## HCHO adsorbed on Al/Rh-terminated RhAl(110)
rev-vdW-DF2 results
remark: this method missed its lab check on binding energies
harmonic free energy of adsorption at 10 Pa (200 °C): 0.08 eV
harmonic free energy of adsorption at 10 Pa (300 °C): 0.34 eV
harmonic free energy of adsorption at 10 Pa (400 °C): 0.60 eV